Calculated properties

- Nb3WAl2 (space group P4/mmm): WC calculated band gap 0.00 eV
- KRbLaYTe4 (space group P2/m), +1.6% biaxial strain in the (001) plane: r2SCAN strain energy 3.411 meV per atom, average in-plane stress (tensile positive) 0.868 GPa